HISS predicts that the (100) surface of TaMo (C2/m) (4.0 Å film) (remark: doubtful: it includes the strain energy of another functional's geometry) has a specific surface energy of 3.4 J/m².
hybrid DFT (HSE06) gives the tetragonal Au-Ag compound Au3Ag (100) surface (I4/mmm) (t_film = 6.1 Å) (remark: doubtful: it includes the strain energy of another functional's geometry) a specific surface energy of 1.0 J/m².
DFT (PBEsol) predicts that the monoclinic Pb6S5Te (110) surface (P2/m) (t_film = 7.3 Å) has a specific surface energy of 0.4 J/m².
DFT (r2SCAN) predicts that the (001) surface of YbNiGa (Pnma) (3.7 Å film) has a specific surface energy of 1.2 J/m².
DFT (PBEsol) predicts that the tetragonal titanium gallium carbide Ti3GaC (101) surface (P4/mbm) (t_film = 11.8 Å) has a specific surface energy of 2.8 J/m².
DFT (r2SCAN) predicts that the tetragonal In-Al compound InAl8 (001) surface (I4/mmm) (t_film = 6.0 Å) has a specific surface energy of 0.9 J/m².
DFT (PBEsol) predicts that the cubic Ta-Ru-Fe-Al compound TaRuFeAl (110) surface (F-43m) (t_film = 17.0 Å) has a specific surface energy of 3.0 J/m².
PET-OMAD-S (machine-learned potential) predicts that the monoclinic Zr8CN2 (001) surface (C2/m) (t_film = 9.7 Å) has a specific surface energy of 1.3 J/m².
DFT (r2SCAN) gives the tetragonal Cr-Ir compound CrIr4 (001) surface (I4/m) (t_film = 9.4 Å) a specific surface energy of 2.7 J/m².
DFT (PBEsol) gives the tetragonal barium manganese iron arsenide BaMnFeAs2 (100) surface (I-4m2) (t_film = 7.9 Å) (remark: doubtful) a specific surface energy of 1.1 J/m².
DFT (PBEsol) gives the (11-20) surface of BaPtAl2 (R3m) (10.9 Å film) a specific surface energy of 0.9 J/m².
HISS predicts that the tetragonal Pb5SSe2Te2 (110) surface (I4mm) (t_film = 8.8 Å) (remark: doubtful: it includes the strain energy of another functional's geometry) has a specific surface energy of 0.2 J/m².
SevenNet-l3i5 (machine-learned potential) predicts that the tetragonal yttrium zinc nickel germanide YZnNiGe2 (100) surface (I-4m2) (t_film = 4.0 Å) has a specific surface energy of 1.0 J/m².
DFT (r2SCAN) gives the (100) surface of FeIr2 (C2/m) (18.6 Å film) (remark: not the ground state; doubtful) a specific surface energy of 2.8 J/m².
DFT (LDA) predicts that the monoclinic nickel cobalt selenide NiCo2Se4 (010) surface (C2/m) (t_film = 7.1 Å) (remark: doubtful: it includes the strain energy of another functional's geometry) has a specific surface energy of 1.0 J/m².
MACE-MPA-0 (machine-learned potential) predicts that the orthorhombic Hf2ZrIrAu2Al3 (010) surface (Amm2) (t_film = 17.5 Å) has a specific surface energy of 1.7 J/m².